Calculated properties

## F4̄3m SiGe(110) deposited on Pmc2₁ AlInN₂(100) [wurtzite (11-20)]
r²SCAN+rVV10 results
ideal work of separation: 2.14 J m⁻²
shortest interatomic distance across the interface: 1.71 Å
interface dipole: 1.08 eV